| Crystal | Space group | Theory | Result |
|---|---|---|---|
| In1 Sb1 Te3 | R3m | r²SCAN+rVV10 | mean In Bader volume 20.3 Å^3; mean Sb Bader volume 25.6 Å^3; mean Te Bader volume 38.2 Å^3 |
| Ga1 Ir2 Mg4 Si1 | P-6m2 | r2SCAN meta-GGA | mean Mg Bader volume 6.3 Å^3; mean Ir Bader volume 37.3 Å^3; mean Ga Bader volume 17.9 Å^3; mean Si Bader volume 18.6 Å^3 |
| C15H21BrO | P21 | r²SCAN+rVV10 | mean C Bader volume 7.9 Å^3; mean H Bader volume 6.6 Å^3; mean O Bader volume 19.2 Å^3; mean Br Bader volume 35.1 Å^3 |
| Fe1 Mn1 Ta1 Zr1 | F-43m | r2SCAN meta-GGA | mean Zr Bader volume 12.8 Å^3; mean Ta Bader volume 16.1 Å^3; mean Mn Bader volume 15.2 Å^3; mean Fe Bader volume 15.5 Å^3 |